Computed values

formula  symmetry  system  method  remark  result
Sr2Ni3Ge5  No. 72  -  r²SCAN, for the best-conducting or the mean polarisation  above a zero of ε1 at 3.23 eV that is too damped to count  lowest plasmon energy for the electric field along the most conductive direction or averaged over directions 14.63 eV
Ti3Mo2Si3  No. 38  NSP calculation  r2SCAN meta-GGA  -  density 5.91 g/cm^3; cohesion energy 5.54 eV atom⁻¹; density of states at the Fermi level 0.725 per eV per atom